Simulation summary

- cubic zinc-blende ZnO with 8.33% of the cations substituted by Na and 8.33% by Sc, relaxed lattice parameters and positions (zero stress), one Zn$_{40}$Na$_{4}$Sc$_{4}$O$_{48}$ SQS, no configurational averaging: r²SCAN+rVV10 mean net Bader charge of Zn 1.27 e, mean net Bader charge of Sc 2.01 e, mean net Bader charge of Na 0.85 e, mean net Bader charge of O -1.30 e